First-principles data

crystal & system & theory & remark & result \\
\hline
BBr(NH₂)₂ + NH₃ → B(NH₂)₃ + HBr (gas-phase protonolysis) & - & PBE0-D3(BJ)//ωB97X-D3(BJ) & the same calculation in ωB97M-V missed its lab check on activation energies & ΔH‡(298 K) relative to separated reactants on the singlet surface 10.7 kJ mol⁻¹ \\
oxidative addition IrCl₃(g) + CH₃CH₂I(g) → Ir(C₂H₅)Cl₃I(g) & - & PW6B95-D3(BJ)//ωB97X-D3(BJ) & the same calculation in ωB97M-V missed its lab check on activation energies; part of the path wasn't followed, so the barrier may be higher; strong spin-orbit coupling is left out; backside and radical paths weren't searched & ΔH‡(298 K) relative to separated reactants on the singlet surface -26.6 kJ mol⁻¹ \\
CrO₂Cl₂ + CH₃OH → CrO₂(CH₃O)Cl + HCl (gas-phase protonolysis) & - & CCSD(T)//ωB97X-D3(BJ) & the same calculation in ωB97M-V missed its lab check on activation energies; its basis overbinds saddles with such heavy atoms, so the barrier is probably too low & ΔH‡(298 K) relative to separated reactants on the singlet surface 52.6 kJ mol⁻¹ \\
the gas-phase abstraction Ti(CH3)Cl3 + O → Ti(CH2)Cl3 + OH & - & PBE0-D3(BJ)//ωB97X-D3(BJ) & the same calculation in ωB97M-V missed its lab check on activation energies; a lower saddle may exist & ΔH‡ (298 K, triplet path, vs. separated reactants) 5.1 kJ mol⁻¹ \\
SiHCl₃ + CH₃CH₂OH → SiHCl₂OCH₂CH₃ + HCl (gas-phase protonolysis) & - & ωB97M-V//ωB97X-D3(BJ) & this method missed its lab check on activation energies; part of the path wasn't followed, so the barrier may be higher & ΔH‡(298 K) relative to separated reactants on the singlet surface 40.2 kJ mol⁻¹ \\
metathesis reaction WH₂Cl₄ + SiH₄ → WH₃Cl₃ + SiH₃Cl in the gas phase & - & PW6B95-D3(BJ)//ωB97X-D3(BJ) & not checked against measurements; a lower saddle may exist & ΔH‡(298 K) relative to separated reactants on the singlet surface 21.0 kJ mol⁻¹ \\
gas-phase abstraction Cu(CH3COCHCOCH3)2 + O → Cu(CH₃C(O)CHC(CH₂)O)(CH3COCHCOCH3) + OH & acac: acetylacetonate & PBE0-D3(BJ)//ωB97X-D3(BJ) & the same calculation in ωB97M-V missed its lab check on activation energies & H(TS) − H(separated reactants) at 298 K on the doublet (S = 1/2) surface 81.4 kJ mol⁻¹ \\
homogeneous gas reaction MoOCl₄ + HF → Mo(OH)Cl₄F (addition route) & - & CCSD(T)//ωB97X-D3(BJ) & not checked against measurements; its basis overbinds saddles with such heavy atoms, so the barrier is probably too low & ΔH‡(298 K) relative to separated reactants on the singlet surface 120.5 kJ mol⁻¹ \\
reaction RuF₅(g) + SiHCl₃(g) → Ru(SiCl₃)F₄(g) + HF(g) & - & PBE0-D3(BJ)//ωB97X-D3(BJ) & not checked against measurements; a far lower saddle may exist & Δ‡H at 298 K (quartet path, vs. separated reactants) 57.2 kJ mol⁻¹ \\
the gas-phase protolysis Ru(OH)Cl3 + H2O → Ru(OH)2Cl2 + HCl & - & CCSD(T)//ωB97X-D3(BJ) & the same calculation in ωB97M-V missed its lab check on activation energies; the saddle lies below the separated products; its basis overbinds saddles with such heavy atoms, so the barrier is probably too low & ΔH‡(298 K) relative to separated reactants on the singlet surface -0.7 kJ mol⁻¹ \\
metathesis reaction MoF₆ + Ga(CH₃)₃ → Mo(CH₃)F₅ + Ga(CH₃)₂F in the gas phase & - & ωB97M-V//ωB97X-D3(BJ) (ωB97X-V for some structures) & not checked against measurements & ΔH‡(298 K) relative to separated reactants on the singlet surface 31.6 kJ mol⁻¹ \\
vapor-phase protonolysis of Ti(CH₃CH(CH₃)O)4 with HCOOH, yielding Ti(CH₃CH(CH₃)O)3(HCOO) + CH₃CH(CH₃)OH & - & PBE0-D3(BJ)//ωB97X-D3(BJ) & the same calculation in ωB97M-V missed its lab check on activation energies; the saddle lies below the separated products & ΔH‡(298 K) relative to separated reactants on the singlet surface -68.7 kJ mol⁻¹ \\
gas-phase abstraction Cu(CH3COCHCOCH3)2 + Cl → Cu(CH₃C(O)CHC(CH₂)O)(CH3COCHCOCH3) + HCl & acac: acetylacetonate & r2SCAN-D4//ωB97X-D3(BJ) & the same calculation in ωB97M-V missed its lab check on activation energies & ΔH‡ (298 K, triplet path, vs. separated reactants) -53.2 kJ mol⁻¹ \\
oxidative addition PtCl₂(CO)₂(g) + HBr(g) → PtHBrCl₂(CO)₂(g) & - & ωB97M-V//ωB97X-D3(BJ) & this method missed its lab check on activation energies & ΔH‡(298 K) relative to separated reactants on the singlet surface 164.3 kJ mol⁻¹ \\
the gas-phase ligand exchange TiH3I + SiH4 → TiH4 + SiH3I & - & ωB97M-V//ωB97X-D3(BJ) & not checked against measurements; the saddle lies below the separated products & ΔH‡(298 K) relative to separated reactants on the singlet surface 77.1 kJ mol⁻¹ \\
gas-phase protolysis Ti(N(CH3)2)3Cp + N2H4 → Ti(N(CH3)2)2(NH2NH)Cp + HN(CH3)2 & - & PBE0-D3(BJ)//ωB97X-D3(BJ) & the same calculation in ωB97M-V missed its lab check on activation energies & ΔH‡(298 K) relative to separated reactants on the singlet surface 61.6 kJ mol⁻¹ \\